First-principles data

Q: What does r²SCAN give for cubic gadolinium monosulfide [No. 225]?
A: The average interband ε₂ between 800 and 2500 nm is 19.

Q: What does r²SCAN give for tetragonal Al4InBa2Ge3 [No. 115]?
A: The average interband ε₂ between 800 and 2500 nm is 27.

Task: estimate the r²SCAN result for Co2Ga3 [P-3m1].
Answer: average interband ε₂ between 800 and 2500 nm 25

Q: What does r²SCAN give for tetragonal GaZn2Hf [No. 123]?
A: The average interband ε₂ between 800 and 2500 nm is 18.